First-principles data

r2SCAN+rVV10 run on monoclinic arsenic telluride, substitutional H impurity at the Te site (H_Te), at the 4i position with 3 As nearest neighbours at 2.80 Å on average finished: Bader charge on H for defect charge state q = +1 = -0.24 e, Bader charge on H for defect charge state q = -1 = -0.24 e
r2SCAN meta-GGA run on BN (space group F-43m), interstitial H finished: Bader charge on H for defect charge state q = +1 = 0.30 e, Bader charge on H for defect charge state q = 0 = 0.20 e, Bader charge on H for defect charge state q = -1 = -0.61 e